First-principles data

| Formula | System | Functional | Remark | Result |
|---|---|---|---|---|
| non-crystalline As$_{2}$Se$_{3}$ | reaction Se-Se + H2 → Se-H + H-Se of one molecule with one Se-Se bond, at one 2.37 Å bond picked for a low transition state, with the attacked Se bonded to 1 Se and 1 As, and the leaving Se to 1 Se and 1 As at an angle of 86° to the bond, at the transition state | r2SCAN+rVV10 | a learned potential made the glass; other bonds change too | imaginary frequency ω$_{i}$ of the unstable mode in an otherwise rigid glass 239 cm⁻¹; internuclear distance r(Se–Se), attacked atom to leaving atom 3.96 angstrom; separation between the Se under attack and the incoming molecule's attacking H 1.85 angstrom; interatomic distance between the reacting molecule's attacking H and the migrating H 0.86 angstrom; Se(leaving)–H(transferred) distance 1.95 angstrom |
| non-crystalline GeSe$_{2}$ | reaction Ge-Se + HCl → Ge-Cl + H-Se of one molecule with one Ge-Se bond, at the top of the barrier, for one 2.5 Å bond picked for a low TS, first shell of attacked Ge: 3 Se, of leaving Se: 2 Ge, angle at that Se: 93° | r2SCAN+rVV10 | a learned potential made the glass | imaginary frequency ω$_{i}$ of the unstable mode in an otherwise rigid glass 41 cm⁻¹; Ge–Se distance (attacked atom to leaving atom) 3.29 angstrom; Ge(attacked)–Cl(molecule) distance 2.95 angstrom; distance between the attacking molecule's chlorine and the transferring hydrogen 1.42 angstrom; Se(leaving)–H(transferred) distance 1.92 angstrom |